First-principles data

Crystal, Space group, Case, Method, CBM depth below vacuum [eV]
CdPbOCl2, P21/c, "(010) facet, 18.1 Å film", r2SCAN+rVV10, 3.38